Simulation summary

* (100)-oriented intermetallic Ba2ZnBi2 surface in Cmc21, t_film = 9.7 Å: r2SCAN E_vac − E_VBM 3.54 eV
* cesium manganese iodide Cs2MnI6 in Fm-3m: PBEsol enthalpy of formation -1.08 eV per atom
* Y8Au4MgInGa2 in P2/m: r2SCAN (remark: doubtful: it includes the strain energy of another functional's geometry) energy relative to the composition-weighted average of Y4Au2InGa and Y4Au2MgGa in their R-3m forms -3.997 meV per atom
* intermetallic Pt5In3 in Pbam: r²SCAN+rVV10 average DOS within approximately ±0.4 eV of the Fermi level 0.308 states/eV per atom
* Mn12SiGe3 in Pm-3m: HSE06 average DOS within approximately ±0.4 eV of the Fermi level 0.530 states/eV per atom, electron spin polarization in an energy window around E_F -66.84 %, maximum atom-resolved spin moment 4.364 Bohr magnetons
* Ga8Se3S5 in Cm: HSE06+D3(BJ) (remark: doubtful: it includes the strain energy of another functional's geometry) energy relative to the composition-weighted average of GaSe and GaS in their P-6m2 forms 6.678 meV per atom
* Nb2CSe2 in R-3m: rVV10 volume per atom 17.9 Å³ per atom
* HfNiAuAl in P-3m1: TM (remark: doubtful: it includes the strain energy of another functional's geometry) enthalpy of formation -0.54 eV per atom
* B3N2As in P3m1, Te substituting for As (site 2 of 2), 1 in 8: HSE06 (remark: doubtful) average DOS within approximately ±0.4 eV of the Fermi level 0.136 states/eV per atom
* Ru4Ag2Cu5Ni in Cm: r2SCAN (remark: doubtful: it includes the strain energy of another functional's geometry) enthalpy of formation 0.46 eV per atom
* Ti3Zn2O, (001) film, about 8 Å thick (on the ordered crystal's own axes), with Zr for the outermost Ti: r2SCAN workfunction 3.38 eV
* Ca2CuFeO3S, (100)-oriented film, thickness ≈ 8 Å, Al substituted for the outermost Fe: optPBE-vdW magnetic moment 0.23 μB/atom
* manganese gallium silicide Mn2Ga2Si, (0001)-oriented film, ~10 Å thick, indexed on the ordered crystal's axes, outermost Ga replaced by Al: r2SCAN (remark: doubtful) workfunction 4.08 eV
* ytterbium iron germanide YbFeGe in C2/m, (010)-oriented surface, t_film = 8.2 Å: PBEsol workfunction 3.82 eV
* Cu2CdSiS2Se2 in C2, Bi_Cd defect, 1-in-4 replacement: PBEsol energy of substitution 1.87 eV
* CaGe2O5 in P-1, H substituting for O (site 1 of 5), 1 in 20: PBEsol (remark: doubtful: the moment doesn't fit the electron count, so bands are partly filled on this k-mesh) total magnetic moment per cell 0.712 Bohr magnetons, maximum atom-resolved spin moment 0.078 Bohr magnetons